Calculated properties

Crystal, System, Functional, Remark, Width of a shear domain wall (Frenkel-Kontorova model) [nm]
bilayer of BiTeCl (Cl-Bi-Te from the bottom) on BiTeCl (Te-Bi-Cl from the bottom) sliding from AbC AcB to AbC BaC stacking, "site order: bottom to top, uppercase = anion", r2SCAN+rVV10, this method missed its lab check, 2.65